Simulation summary

Q: What does RPBE on r2SCAN geometries give for Hf_Au at the unstable stacking fault along the 1/6[11-2] slip path on (111) in Au (space group Fm-3m, #225) (remark: not checked against measurements)?
A: The segregation energy at the site closest to the fault plane (negative = bound) is 0.061 eV and the segregation energy at the lowest-energy site near the fault (negative = bound) is -0.007 eV.

Task: estimate the HSE06 on r2SCAN geometries (VASP) result for Al_Si at the (111) intrinsic stacking fault in SiC (space group F-43m, #216) (charge state -1) (remark: not checked against measurements; uncertain by about 0.01 eV from the potential step across the fault).
Answer: dopant segregation energy at the site closest to the fault plane, taken from the side of the polar fault with the lower dopant energy, negative values meaning segregation is favored 0.038 eV and minimum segregation energy over sites near the planar fault, for the side of the polar fault on which the defect has the lower energy, negative if bound to the fault -0.035 eV

Q: What does HSE06 on r2SCAN geometries (VASP) give for P_Sb at the (111) intrinsic stacking fault in AlSb (space group F-43m, #216) (charge state 0) (remark: not checked against measurements)?
A: The segregation energy at the site closest to the fault plane (negative = bound) is 0.017 eV and the segregation energy at the lowest-energy site near the fault (negative = bound) is 0.005 eV.

Task: estimate the PBEsol on r2SCAN geometries result for interstitial iron at a coherent (111) twin boundary in Si (space group Fd-3m, #227) (charge state 0) (remark: not checked against measurements).
Answer: defect–fault interaction energy at the energetically preferred fault site, negative if attractive -0.257 eV

Q: What does HSE06 on r2SCAN geometries give for Fe_Ga at the (111) intrinsic stacking fault in GaN (space group F-43m, #216) (charge state 0) (remark: not checked against measurements)?
A: The segregation energy at the site closest to the fault plane (negative = bound) is 0.001 eV and the segregation energy at the lowest-energy site near the fault (negative = bound) is -0.003 eV.

Task: estimate the DFT (r2SCAN) result for Cd substituting for Al at the (110) antiphase boundary in AlAs (space group F-43m, #216) (after a lateral shift from the ideal structure, charge state -1) (remark: not checked against measurements; the reference site may not be converged).
Answer: segregation energy at the site closest to the fault plane (negative = bound) 0.102 eV and segregation energy at the lowest-energy site near the fault (negative = bound) -0.106 eV

Task: estimate the PBEsol on r2SCAN geometries result for Os_Rh at the unstable stacking fault along the 1/6[11-2] slip path on (111) in Rh (space group Fm-3m, #225) (remark: not checked against measurements).
Answer: segregation energy at the site closest to the fault plane (negative = bound) 0.098 eV and segregation energy at the lowest-energy site near the fault (negative = bound) -0.059 eV

Q: What does DFT (r2SCAN) give for Sc_W at the unstable stacking fault along the 1/2[11-1] slip path on (112) in W (space group Im-3m, #229) (remark: not checked against measurements)?
A: The segregation energy at the site closest to the fault plane (negative = bound) is -0.341 eV.